Relaxed structures from a DFT study of C on N's site at the coherent twin boundary through the cations on (111) in HfN (Fm-3m)

They can include metastable forms and reference structures, such as a clean host or a free molecule. Learned potentials proposed many of the starting structures, and made any amorphous part.

A guest at one site (CHf126N125), relaxed in r2SCAN:
252
Lattice="9.6 0 0 -4.8 8.3139 0 0 0 36.7369" pbc="T T T"
Hf 1.602 0.925 1.241
Hf 4.8 0.932 1.245
Hf 7.998 0.925 1.241
Hf 3.207 3.691 1.245
Hf 6.393 3.691 1.245
Hf 4.8 6.464 1.241
Hf 0 3.69 1.251
Hf -1.604 6.469 1.251
Hf 1.604 6.469 1.251
N 0 1.842 2.547
N 3.191 1.842 2.549
N 6.409 1.842 2.549
N -1.601 4.618 2.53
N 1.601 4.618 2.53
N 4.8 4.629 2.549
N -3.205 7.393 2.547
N 0 7.392 2.53
N 3.205 7.393 2.547
Hf 0 0 3.842
Hf -1.6 2.787 3.842
Hf 1.6 2.787 3.842
Hf 4.8 2.771 3.837
Hf -3.187 5.535 3.842
Hf 0 5.543 3.83
Hf 3.187 5.535 3.842
Hf -1.587 8.306 3.842
Hf 1.587 8.306 3.842
N 1.604 0.926 5.165
N 4.8 0.933 5.18
N 7.996 0.926 5.165
N 0 3.69 5.171
N 3.208 3.691 5.18
N 6.392 3.691 5.18
N -1.604 6.469 5.171
N 1.604 6.469 5.171
N 4.8 6.462 5.165
Hf 0 1.828 6.503
Hf 3.198 1.846 6.474
Hf 6.402 1.846 6.474
Hf -1.594 4.622 6.46
Hf 1.594 4.622 6.46
Hf 4.8 4.621 6.474
Hf -3.217 7.4 6.503
Hf 0 7.384 6.46
Hf 3.217 7.4 6.503
N -1.606 2.788 7.73
N 1.606 2.788 7.73
N 4.8 2.771 7.727
N -3.189 5.529 7.73
N 0 5.543 7.733
N 3.189 5.529 7.73
N -1.583 8.311 7.73
N 1.583 8.311 7.73
C 0 0 7.751
Hf 1.61 0.93 9.114
Hf 4.8 0.924 9.123
Hf 7.99 0.93 9.114
Hf 0 3.702 9.122
Hf 3.201 3.695 9.123
Hf 6.399 3.695 9.123
Hf -1.594 6.463 9.122
Hf 1.594 6.463 9.122
Hf 4.8 6.455 9.114
N 0 0 10.537
N -1.594 2.779 10.516
N 1.594 2.779 10.516
N 4.8 2.771 10.512
N -3.19 5.544 10.516
N 0 5.543 10.513
N 3.19 5.544 10.516
N -1.596 8.305 10.516
N 1.596 8.305 10.516
Hf 0 1.849 11.775
Hf 3.198 1.846 11.77
Hf 6.402 1.846 11.77
Hf -1.599 4.62 11.776
Hf 1.599 4.62 11.776
Hf 4.8 4.621 11.77
Hf -3.199 7.389 11.775
Hf 0 7.388 11.776
Hf 3.199 7.389 11.775
N 1.601 0.924 13.065
N 4.8 0.925 13.064
N 7.999 0.924 13.065
N 0 3.694 13.069
N 3.201 3.694 13.064
N 6.399 3.694 13.064
N -1.601 6.467 13.069
N 1.601 6.467 13.069
N 4.8 6.466 13.065
Hf 0 0 14.394
Hf 3.2 0 14.397
Hf 6.4 0 14.397
Hf -1.601 2.771 14.397
Hf 1.601 2.771 14.397
Hf 4.8 2.771 14.396
Hf -3.2 5.542 14.397
Hf 0 5.543 14.4
Hf 3.2 5.542 14.397
N 0 1.847 15.701
N 3.2 1.848 15.7
N 6.4 1.848 15.7
N -1.601 4.618 15.702
N 1.601 4.618 15.702
N 4.8 4.619 15.7
N -3.201 7.39 15.701
N 0 7.391 15.702
N 3.201 7.39 15.701
Hf 1.601 0.924 16.998
Hf 4.8 0.924 16.997
Hf 7.999 0.924 16.998
Hf 0 3.695 16.998
Hf 3.2 3.695 16.997
Hf 6.4 3.695 16.997
Hf -1.6 6.466 16.998
Hf 1.6 6.466 16.998
Hf 4.8 6.465 16.998
N 0 0 18.306
N 3.2 -0.001 18.307
N 6.4 -0.001 18.307
N -1.599 2.772 18.307
N 1.599 2.772 18.307
N 4.8 2.771 18.306
N -3.2 5.543 18.307
N 0 5.543 18.308
N 3.2 5.543 18.307
Hf 0 1.847 19.616
Hf 3.201 1.848 19.616
Hf 6.4 1.848 19.616
Hf -1.601 4.618 19.616
Hf 1.601 4.618 19.616
Hf 4.8 4.618 19.616
Hf -3.201 7.39 19.616
Hf 0 7.391 19.616
Hf 3.201 7.39 19.616
N 1.6 0.924 20.912
N 4.8 0.924 20.913
N 8 0.924 20.912
N 0 3.696 20.912
N 3.2 3.695 20.913
N 6.4 3.695 20.913
N -1.599 6.466 20.912
N 1.599 6.466 20.912
N 4.8 6.466 20.912
Hf 0 0 22.218
Hf 3.199 -0.001 22.218
Hf 6.401 -0.001 22.218
Hf -1.599 2.771 22.218
Hf 1.599 2.771 22.218
Hf 4.8 2.771 22.216
Hf -3.2 5.543 22.218
Hf 0 5.543 22.219
Hf 3.2 5.543 22.218
N 0 1.847 23.549
N 3.201 1.848 23.547
N 6.399 1.848 23.547
N -1.6 4.619 23.548
N 1.6 4.619 23.548
N 4.8 4.618 23.547
N -3.2 7.39 23.549
N 0 7.391 23.548
N 3.2 7.39 23.549
Hf 1.6 0.924 24.838
Hf 4.8 0.924 24.839
Hf 8 0.924 24.838
Hf 0 3.696 24.839
Hf 3.2 3.695 24.839
Hf 6.4 3.695 24.839
Hf -1.6 6.466 24.839
Hf 1.6 6.466 24.839
Hf 4.8 6.466 24.838
N 0 0 26.101
N 3.2 0 26.1
N 6.4 0 26.1
N -1.6 2.771 26.1
N 1.6 2.771 26.1
N 4.8 2.771 26.1
N -3.2 5.543 26.1
N 0 5.543 26.1
N 3.2 5.543 26.1
Hf 0 1.848 27.49
Hf 3.2 1.848 27.49
Hf 6.4 1.848 27.49
Hf -1.6 4.619 27.49
Hf 1.6 4.619 27.49
Hf 4.8 4.619 27.49
Hf -3.2 7.39 27.49
Hf 0 7.39 27.49
Hf 3.2 7.39 27.49
N 0 0 28.884
N -1.599 2.773 28.88
N 1.599 2.773 28.88
N 4.8 2.771 28.877
N -3.198 5.542 28.88
N 0 5.543 28.877
N 3.198 5.542 28.88
N -1.599 8.313 28.88
N 1.599 8.313 28.88
Hf 1.603 0.926 30.133
Hf 4.8 0.926 30.139
Hf 7.997 0.926 30.133
Hf 0 3.698 30.14
Hf 3.202 3.694 30.139
Hf 6.398 3.694 30.139
Hf -1.598 6.465 30.14
Hf 1.598 6.465 30.14
Hf 4.8 6.463 30.133
N 0 1.841 31.43
N 3.195 1.845 31.433
N 6.405 1.845 31.433
N -1.6 4.619 31.429
N 1.6 4.619 31.429
N 4.8 4.624 31.433
N -3.206 7.393 31.43
N 0 7.39 31.429
N 3.206 7.393 31.43
Hf 0 0 32.769
Hf -1.599 2.777 32.763
Hf 1.599 2.777 32.763
Hf 4.8 2.771 32.759
Hf -3.195 5.54 32.763
Hf 0 5.543 32.763
Hf 3.195 5.54 32.763
Hf -1.596 8.311 32.763
Hf 1.596 8.311 32.763
N 1.603 0.926 34.061
N 4.8 0.929 34.068
N 7.997 0.926 34.061
N 0 3.692 34.069
N 3.205 3.692 34.068
N 6.395 3.692 34.068
N -1.603 6.468 34.069
N 1.603 6.468 34.069
N 4.8 6.463 34.061
Hf 0 1.842 35.362
Hf 3.196 1.845 35.364
Hf 6.404 1.845 35.364
Hf -1.6 4.619 35.355
Hf 1.6 4.619 35.355
Hf 4.8 4.623 35.364
Hf -3.205 7.393 35.362
Hf 0 7.39 35.355
Hf 3.205 7.393 35.362
N 0 0 36.678
N -1.598 2.777 36.671
N 1.598 2.777 36.671
N 4.8 2.771 36.661
N -3.194 5.541 36.671
N 0 5.543 36.674
N 3.194 5.541 36.671
N -1.596 8.31 36.671
N 1.596 8.31 36.671

A guest at one site (CHf126N125), relaxed in r2SCAN:
252
Lattice="9.6 0 0 -4.8 8.3139 0 0 0 36.7369" pbc="T T T"
Hf 1.6 0.924 1.244
Hf 4.812 0.917 1.243
Hf 7.988 0.917 1.243
Hf 0 3.708 1.243
Hf 3.2 3.708 1.243
Hf 6.4 3.695 1.234
Hf -1.589 6.46 1.243
Hf 1.6 6.466 1.225
Hf 4.789 6.46 1.243
N -0.006 1.851 2.526
N 3.206 1.851 2.526
N 6.4 1.855 2.549
N -1.607 4.615 2.549
N 1.6 4.618 2.539
N 4.807 4.615 2.549
N -3.2 7.384 2.526
N 0 7.39 2.539
N 3.2 7.39 2.539
Hf -1.595 2.768 3.845
Hf 4.795 2.768 3.845
Hf -3.2 5.548 3.845
Hf 0.011 5.549 3.832
Hf 3.189 5.549 3.832
Hf 1.6 8.301 3.832
Hf 0.02 0.012 3.86
Hf 3.18 0.012 3.86
Hf 1.6 2.748 3.86
C 1.6 0.924 5.169
N 4.825 0.925 5.176
N 7.976 0.925 5.176
N -0.013 3.716 5.176
N 3.213 3.716 5.176
N 6.4 3.695 5.179
N -1.589 6.445 5.176
N 4.789 6.445 5.176
N 1.6 6.466 5.185
Hf 0.023 1.834 6.46
Hf 3.177 1.834 6.46
Hf 6.4 1.853 6.493
Hf -1.605 4.616 6.493
Hf 1.6 4.613 6.472
Hf 4.805 4.616 6.493
Hf -3.2 7.417 6.46
Hf -0.005 7.393 6.472
Hf 3.205 7.393 6.472
N 1.6 2.779 7.747
N 4.804 2.774 7.737
N 7.996 2.774 7.737
N 0.003 5.544 7.731
N 3.197 5.544 7.731
N 6.4 5.538 7.737
N -1.594 8.31 7.747
N 1.6 8.31 7.731
N 4.794 8.31 7.747
Hf 1.6 0.924 9.128
Hf 4.8 0.924 9.126
Hf 8 0.924 9.126
Hf -0.001 3.695 9.126
Hf 3.201 3.695 9.126
Hf 6.4 3.695 9.136
Hf -1.6 6.466 9.126
Hf 1.6 6.466 9.125
Hf 4.8 6.466 9.126
N 6.4 0.001 10.516
N -1.6 2.771 10.518
N 1.6 2.773 10.518
N 4.8 2.771 10.518
N -3.2 5.543 10.518
N -0.001 5.542 10.516
N 3.201 5.542 10.516
N -1.598 8.313 10.518
N 4.798 8.313 10.518
Hf 0.001 1.847 11.774
Hf 3.199 1.847 11.774
Hf 6.4 1.846 11.777
Hf -1.599 4.619 11.777
Hf 1.6 4.619 11.773
Hf 4.799 4.619 11.777
Hf -3.2 7.391 11.774
Hf 0 7.39 11.773
Hf 3.2 7.39 11.773
N 1.6 0.924 13.069
N 4.799 0.924 13.067
N 8.001 0.924 13.067
N 0.001 3.694 13.067
N 3.199 3.694 13.067
N 6.4 3.695 13.065
N -1.6 6.467 13.067
N 1.6 6.466 13.066
N 4.8 6.467 13.067
Hf 3.201 -0.001 14.399
Hf 6.4 -0.001 14.398
Hf 9.599 -0.001 14.399
Hf -1.601 2.772 14.399
Hf 1.6 2.772 14.399
Hf 4.801 2.772 14.399
Hf -3.2 5.541 14.399
Hf 0.001 5.543 14.398
Hf 3.199 5.543 14.398
N 0.001 1.847 15.701
N 3.199 1.847 15.701
N 6.4 1.846 15.703
N -1.599 4.62 15.703
N 1.6 4.619 15.703
N 4.799 4.62 15.703
N -3.2 7.391 15.701
N 0 7.39 15.703
N 3.2 7.39 15.703
Hf 1.6 0.924 16.998
Hf 4.799 0.925 16.997
Hf 8.001 0.925 16.997
Hf 0 3.694 16.997
Hf 3.2 3.694 16.997
Hf 6.4 3.695 16.997
Hf -1.601 6.467 16.997
Hf 1.6 6.466 16.997
Hf 4.801 6.467 16.997
N 3.201 0 18.308
N 6.4 0 18.306
N 9.599 0 18.308
N -1.601 2.772 18.308
N 1.6 2.772 18.308
N 4.801 2.772 18.308
N -3.2 5.542 18.308
N 0 5.543 18.306
N 3.2 5.543 18.306
Hf 0.001 1.847 19.616
Hf 3.2 1.847 19.616
Hf 6.4 1.846 19.617
Hf -1.599 4.619 19.617
Hf 1.6 4.62 19.617
Hf 4.799 4.619 19.617
Hf -3.2 7.391 19.616
Hf 0.001 7.389 19.617
Hf 3.199 7.389 19.617
N 1.6 0.924 20.913
N 4.799 0.924 20.912
N 8.001 0.924 20.912
N 0 3.694 20.912
N 3.2 3.694 20.912
N 6.4 3.695 20.91
N -1.601 6.467 20.912
N 1.6 6.466 20.914
N 4.801 6.467 20.912
Hf -0.001 0 22.217
Hf 3.201 0 22.217
Hf 6.4 0.001 22.216
Hf -1.601 2.772 22.218
Hf 1.6 2.772 22.217
Hf 4.801 2.772 22.218
Hf -3.2 5.541 22.218
Hf -0.001 5.542 22.216
Hf 3.201 5.542 22.216
N 0.001 1.847 23.547
N 3.199 1.847 23.547
N 6.4 1.846 23.547
N -1.598 4.62 23.547
N 1.6 4.619 23.547
N 4.798 4.62 23.547
N -3.2 7.391 23.547
N 0 7.39 23.547
N 3.2 7.39 23.547
Hf 1.6 0.924 24.84
Hf 4.8 0.924 24.838
Hf 8 0.924 24.838
Hf -0.001 3.695 24.838
Hf 3.201 3.695 24.838
Hf 6.4 3.695 24.834
Hf -1.6 6.466 24.838
Hf 1.6 6.466 24.837
Hf 4.8 6.466 24.838
N 3.201 -0.001 26.098
N 6.4 0 26.099
N 9.599 -0.001 26.098
N -1.601 2.772 26.1
N 1.6 2.773 26.098
N 4.801 2.772 26.1
N -3.2 5.542 26.1
N 0 5.543 26.099
N 3.2 5.543 26.099
Hf 0.001 1.847 27.488
Hf 3.199 1.847 27.488
Hf 6.4 1.848 27.489
Hf -1.6 4.619 27.489
Hf 1.6 4.619 27.488
Hf 4.8 4.619 27.489
Hf -3.2 7.391 27.488
Hf 0 7.39 27.488
Hf 3.2 7.39 27.488
N 0.002 0.001 28.877
N 3.198 0.001 28.877
N 6.4 0 28.878
N -1.598 2.77 28.881
N 1.6 2.769 28.877
N 4.798 2.77 28.881
N -3.2 5.545 28.881
N 0 5.543 28.878
N 3.2 5.543 28.878
Hf 1.6 0.924 30.148
Hf 4.799 0.92 30.135
Hf 8.001 0.92 30.135
Hf 0.004 3.696 30.135
Hf 3.196 3.696 30.135
Hf 6.4 3.695 30.131
Hf -1.597 6.469 30.135
Hf 1.6 6.466 30.141
Hf 4.797 6.469 30.135
N -0.006 1.851 31.427
N 3.206 1.851 31.427
N 6.4 1.854 31.43
N -1.606 4.616 31.43
N 1.6 4.616 31.431
N 4.806 4.616 31.43
N -3.2 7.383 31.427
N -0.003 7.392 31.431
N 3.203 7.392 31.431
Hf 0.004 0.002 32.759
Hf 3.196 0.002 32.759
Hf -1.593 2.767 32.765
Hf 1.6 2.767 32.759
Hf 4.793 2.767 32.765
Hf 0.001 5.543 32.757
Hf 3.199 5.543 32.757
Hf -3.2 5.55 32.765
Hf 1.6 8.312 32.757
N 1.6 0.924 34.071
N 4.804 0.92 34.064
N 7.996 0.92 34.064
N 0.001 3.7 34.064
N 3.199 3.7 34.064
N 6.4 3.695 34.051
N -1.595 6.465 34.064
N 1.6 6.466 34.067
N 4.795 6.465 34.064
Hf -0.003 1.849 35.356
Hf 3.203 1.849 35.356
Hf 6.4 1.855 35.361
Hf -1.606 4.615 35.361
Hf 1.6 4.615 35.364
Hf 4.806 4.615 35.361
Hf -3.2 7.387 35.356
Hf -0.003 7.392 35.364
Hf 3.203 7.392 35.364
N 0.005 0.003 36.673
N 3.195 0.003 36.673
N 6.4 0.002 36.659
N -1.592 2.767 36.676
N 1.6 2.765 36.673
N 4.792 2.767 36.676
N -0.001 5.542 36.659
N 3.201 5.542 36.659
N -3.2 5.552 36.676

A guest at one site (CHf126N125), relaxed in r2SCAN:
252
Lattice="9.6 0 0 -4.8 8.3139 0 0 0 36.7369" pbc="T T T"
Hf 8 0.915 1.236
Hf -0.002 3.696 1.248
Hf 6.402 3.696 1.248
Hf -1.6 6.464 1.248
Hf 1.608 6.471 1.236
Hf 4.792 6.471 1.236
Hf 1.618 0.934 1.259
Hf 4.782 0.934 1.259
Hf 3.2 3.674 1.259
N -0.016 1.846 2.544
C 3.2 1.848 2.548
N 6.416 1.846 2.544
N -1.6 4.619 2.534
N 1.594 4.633 2.544
N 4.806 4.633 2.544
N -3.21 7.377 2.544
N 0.009 7.377 2.544
N 3.2 7.39 2.54
Hf 3.2 0.018 3.835
Hf 1.615 2.762 3.835
Hf 4.785 2.762 3.835
Hf 3.2 5.55 3.848
Hf 1.607 8.31 3.848
Hf 4.794 8.31 3.848
Hf -1.6 2.786 3.856
Hf -3.187 5.535 3.856
Hf -0.013 5.535 3.856
N 1.598 0.923 5.189
N 4.802 0.923 5.189
N 8 0.922 5.179
N -0.003 3.697 5.189
N 3.2 3.697 5.189
N 6.403 3.697 5.189
N -1.6 6.463 5.189
N 1.602 6.467 5.179
N 4.798 6.467 5.179
Hf -0.005 1.85 6.475
Hf 3.2 1.848 6.486
Hf 6.405 1.85 6.475
Hf -1.6 4.619 6.497
Hf 1.595 4.622 6.475
Hf 4.805 4.622 6.475
Hf -3.2 7.384 6.475
Hf 0 7.384 6.475
Hf 3.2 7.39 6.481
N 0.002 0.001 7.731
N 3.2 0.001 7.732
N 6.398 0.001 7.731
N 1.601 2.771 7.732
N 4.799 2.771 7.732
N 8 2.769 7.738
N 0.002 5.544 7.738
N 3.2 5.54 7.731
N 6.398 5.544 7.738
Hf 1.599 0.923 9.124
Hf 4.801 0.923 9.124
Hf 8 0.923 9.124
Hf 0.002 3.694 9.124
Hf 3.2 3.696 9.124
Hf 6.398 3.694 9.124
Hf -1.6 6.469 9.124
Hf 1.6 6.467 9.124
Hf 4.8 6.467 9.124
N 0 0 10.512
N 3.2 0.001 10.514
N 6.4 0 10.512
N -1.6 2.772 10.515
N 1.601 2.771 10.514
N 4.799 2.771 10.514
N -3.199 5.542 10.515
N -0.001 5.542 10.515
N 3.2 5.542 10.512
Hf 0 1.847 11.778
Hf 3.2 1.848 11.774
Hf 6.4 1.847 11.778
Hf -1.6 4.619 11.776
Hf 1.6 4.619 11.778
Hf 4.8 4.619 11.778
Hf -3.201 7.39 11.778
Hf 0.001 7.39 11.778
Hf 3.2 7.39 11.777
N 1.601 0.924 13.066
N 4.799 0.924 13.066
N 8 0.924 13.066
N -0.001 3.695 13.067
N 3.2 3.694 13.066
N 6.401 3.695 13.067
N -1.6 6.466 13.067
N 1.6 6.466 13.066
N 4.8 6.466 13.066
Hf -0.001 0 14.395
Hf 3.2 0.001 14.395
Hf 6.401 0 14.395
Hf -1.6 2.771 14.396
Hf 1.6 2.771 14.395
Hf 4.8 2.771 14.395
Hf -3.2 5.543 14.396
Hf 0 5.543 14.396
Hf 3.2 5.543 14.395
N 0 1.848 15.701
N 3.2 1.848 15.703
N 6.4 1.848 15.701
N -1.6 4.619 15.702
N 1.6 4.619 15.701
N 4.8 4.619 15.701
N -3.2 7.39 15.701
N 0 7.39 15.701
N 3.2 7.39 15.703
Hf 1.599 0.923 16.998
Hf 4.801 0.923 16.998
Hf 8 0.924 16.998
Hf 0 3.695 16.998
Hf 3.2 3.696 16.998
Hf 6.4 3.695 16.998
Hf -1.6 6.466 16.998
Hf 1.6 6.466 16.998
Hf 4.8 6.466 16.998
N 0 0 18.307
N 3.2 0 18.306
N 6.4 0 18.307
N -1.6 2.771 18.307
N 1.6 2.771 18.306
N 4.8 2.771 18.306
N -3.2 5.543 18.307
N 0 5.543 18.307
N 3.2 5.543 18.307
Hf 0 1.848 19.615
Hf 3.2 1.848 19.615
Hf 6.4 1.848 19.615
Hf -1.6 4.619 19.615
Hf 1.6 4.618 19.615
Hf 4.8 4.618 19.615
Hf -3.2 7.39 19.615
Hf 0 7.39 19.615
Hf 3.2 7.39 19.614
N 1.599 0.923 20.911
N 4.801 0.923 20.911
N 8 0.923 20.911
N 0 3.695 20.912
N 3.2 3.696 20.911
N 6.4 3.695 20.912
N -1.6 6.466 20.912
N 1.6 6.466 20.911
N 4.8 6.466 20.911
Hf 0 0 22.218
Hf 3.2 0 22.217
Hf 6.4 0 22.218
Hf -1.6 2.771 22.217
Hf 1.6 2.771 22.217
Hf 4.8 2.771 22.217
Hf -3.2 5.543 22.217
Hf 0 5.543 22.217
Hf 3.2 5.543 22.218
N 0 1.848 23.547
N 3.2 1.848 23.546
N 6.4 1.848 23.547
N -1.6 4.619 23.546
N 1.599 4.619 23.547
N 4.801 4.619 23.547
N -3.199 7.39 23.547
N -0.001 7.39 23.547
N 3.2 7.39 23.546
Hf 1.6 0.924 24.836
Hf 4.8 0.924 24.836
Hf 8 0.923 24.836
Hf 0 3.695 24.837
Hf 3.2 3.695 24.836
Hf 6.4 3.695 24.837
Hf -1.6 6.466 24.837
Hf 1.6 6.467 24.836
Hf 4.8 6.467 24.836
N 0 0 26.099
N 3.2 0.001 26.099
N 6.4 0 26.099
N -1.6 2.771 26.098
N 1.601 2.771 26.099
N 4.799 2.771 26.099
N -3.201 5.543 26.098
N 0.001 5.543 26.098
N 3.2 5.543 26.099
Hf 0 1.848 27.488
Hf 3.2 1.848 27.489
Hf 6.4 1.848 27.488
Hf -1.6 4.619 27.489
Hf 1.6 4.619 27.488
Hf 4.8 4.619 27.488
Hf -3.2 7.39 27.488
Hf 0 7.39 27.488
Hf 3.2 7.39 27.489
N 0 0 28.88
N 6.4 0 28.88
N -1.6 2.773 28.877
N 1.599 2.772 28.878
N 4.801 2.772 28.878
N -3.198 5.542 28.877
N -0.002 5.542 28.877
N 3.2 5.542 28.88
N -1.6 8.312 28.878
Hf 1.602 0.925 30.133
Hf 4.798 0.925 30.133
Hf 8 0.929 30.129
Hf 0 3.695 30.141
Hf 3.2 3.692 30.133
Hf 6.4 3.695 30.141
Hf -1.6 6.466 30.141
Hf 1.596 6.464 30.129
Hf 4.804 6.464 30.129
N -0.003 1.841 31.427
N 3.2 1.848 31.434
N 6.403 1.841 31.427
N -1.6 4.619 31.423
N 1.604 4.624 31.427
N 4.796 4.624 31.427
N -3.207 7.391 31.427
N 0.007 7.391 31.427
N 3.2 7.39 31.429
Hf 0.006 0.003 32.766
Hf 6.394 0.003 32.766
Hf -1.6 2.779 32.759
Hf 1.596 2.774 32.757
Hf 4.804 2.774 32.757
Hf -3.193 5.539 32.759
Hf -0.007 5.539 32.759
Hf 3.2 5.536 32.766
Hf -1.6 8.309 32.757
N 1.604 0.926 34.065
N 4.796 0.926 34.065
N 8 0.927 34.054
N 0.007 3.691 34.071
N 3.2 3.691 34.065
N 6.393 3.691 34.071
N -1.6 6.474 34.071
N 1.598 6.465 34.054
N 4.802 6.465 34.054
Hf 3.2 7.39 35.341
Hf -0.008 1.841 35.359
Hf 3.2 1.848 35.356
Hf 6.408 1.841 35.359
Hf -1.6 4.619 35.354
Hf 1.602 4.629 35.359
Hf 4.798 4.629 35.359
Hf -3.21 7.386 35.359
Hf 0.01 7.386 35.359
N -1.6 2.775 36.674
N 1.592 2.776 36.659
N 4.808 2.776 36.659
N -3.197 5.541 36.674
N -0.003 5.541 36.674
N 3.2 5.545 36.667
N -1.6 8.305 36.659
N 1.602 8.313 36.667
N 4.798 8.313 36.667
